Simulation summary

At the MACE-MPA-0 (machine-learned potential) level, ordered CdS0.5Se0.5 (P3m1, trigonal) (P3m1 order with 50% unlike pairs) shows a relative energy vs. the P3m1 ordering with 33% heteroatomic pairs of -0.504 meV atom⁻¹. According to DFT-PBEsol, ordered Ga0.5Al0.5N (P3m1, trigonal) (P3m1 order with 50% unlike pairs) has a relative energy vs. the P3m1 ordering with 33% heteroatomic pairs of 1.107 meV atom⁻¹.